{"formula": "amorphous InGaZnO4 of low density (5.24 g/cm³)", "case": "In atom (neighbours O at 2.14, 2.15, 2.18, 2.33 and 2.54 Å; nearest metal Zn at 2.99 Å; 2.01 Å from the defect) with the most spin in its sphere at an O vacancy (charge +1; the missing O was bonded to 2 In and 1 Zn; nearest metals In at 2.0 Å, In at 2.0 Å, Zn at 2.2 Å, Zn at 3.1 Å and Ga at 3.1 Å)", "xc": "r2SCAN meta-GGA", "remark": "not checked against measurements; a learned potential made the glass; this method's Ga and In couplings were 30 to 70% too small in two measured radicals; the isotropic part lacks core polarization; this form is never the stable one in HSE06", "A_iso(¹¹⁵In) [MHz]": 3188, "smallest-magnitude principal value of the ¹¹⁵In hyperfine tensor [MHz]": 3127, "A_mid(¹¹⁵In) (hyperfine principal value of intermediate magnitude) [MHz]": 3128, "principal ¹¹⁵In hyperfine coupling constant of greatest magnitude [MHz]": 3310}